DFT results

## Al2Se5 in I4/m, +0.5% (001) biaxial strain
PBEsol results
remark: without LO-TO splitting
highest-frequency Γ mode without LO–TO splitting: 400 1/cm

## WZrSi2 in Imm2
r2SCAN results
V/N: 17 Å³/atom

## Ga3InSb5Ti in R3m
PET-OMat-S (machine-learned potential) results
bulk modulus K: 41 GPa

## MoS4Zn in P2/c
PET-MAD-S 1.6 (machine-learned potential) results
bulk modulus K: 28 GPa

## F6NaRu in R-3
LDA results
magnetization M: 0.4 Bohr magnetons per atom

## Ag2NiS4Sn in Fmm2
BEEF-vdW results
magnetization M: 0.0 Bohr magnetons per atom

## wurtzite-kesterite Ag2S4SnZn, +1.5% (001) biaxial strain
PBEsol results
remark: without LO-TO splitting
highest-frequency Γ mode without LO–TO splitting: 337 1/cm

## HfSe2TaTe2 in P-3m1
r2SCAN+rVV10 results
formation energy per atom: -1.0 eV per atom

## AgAu2Ga in I4/mmm, with the lattice vectors of Pt2AgGa
r2SCAN results
density of states within about 0.2 eV of the Fermi energy: 0.284 states/eV per atom

## Hf2ZrS5Se in Cm
r2SCAN+D3(BJ)-ATM results
V/N: 23 Å³/atom

## perovskite-type O3RbTa
r2SCAN results
remark: without LO-TO splitting
highest-frequency Γ mode without LO–TO splitting: 487 1/cm

## Ga4ScTi2 in I4/mmm
PBEsol results
phonon-limited in-plane resistivity ρab at 300 K: 41.98 μΩ cm
phonon resistivity ρph parallel to c at T = 300 K: 21.31 μΩ cm
electron-phonon coupling constant λ: 0.350
electron mean free path at 300 K: 4.886 nm

## LaBi2As in C2/m
r2SCAN results
density of states within about 0.4 eV of the Fermi energy: 0.567 states/eV per atom
ω_max(Γ) of the simulation cell: 108.5 1/cm

## AlPTe3Se in P1
r2SCAN results
V/N: 32 Å³/atom

## infinite-layer SrCuO2 in P4/mmm, +1.6% biaxial strain in the (001) plane, other dimensions held
HSE06 results
min. optical phonon freq. at Γ (imag. as negative): 140.3 1/cm

## Co2ZnZr in Fm-3m
PBEsol results
remark: without LO-TO splitting
highest-frequency Γ mode without LO–TO splitting: 241 1/cm